Computed values

According to r²SCAN+D3(BJ)-ATM, the (100) surface of AuCuZn2 [Pmmn] (4.4 Å film) has a computed band gap E_g of 0.0 eV.
According to GGA-PBEsol, Mn substituting for Ta in TaTe4 [C2/c] (1 in 6) (remark: doubtful: the moment doesn't fit the electron count, so bands are partly filled on this k-mesh) has a net spin magnetic moment per cell of 3.449 μB and a maximum site-projected spin moment of 3.478 μB.
At the HSE12 level, the manganese mononitride (110) surface [I4/m, #87] (5.3 Å film) shows a computed band gap E_g of 0.0 eV.
At the SevenNet-l3i5 (machine-learned potential) level, the Ca-Sc-Au compound CaScAu4 [P4/mmm, #123] shows a volume per atom of 20 Å^3/atom.